DFT results

According to PBEsol on r2SCAN+rVV10 geometries, rutile TiO<sub>2</sub> with 1 Ti replaced by Ga and 1 by P in a supercell of 16 formula units (lowest-energy arrangement identified, zero stress, space group P1, ideal rutile cell setting with a ≤ b) (remark: not checked against measurements; the rutile cell can't hold a distortion that may lower it) has an average Born effective charge of Ga along the a axis of 3.78 e, an average Z*<sub>bb</sub>(Ga) of 3.83 e, a mean Born effective charge Z*<sub>cc</sub> of Ga of 3.97 e, an average Born effective charge of O along the a axis of -2.76 e, an average Z*<sub>bb</sub>(O) of -2.79 e and a mean Born effective charge Z*<sub>cc</sub> of O of -3.41 e.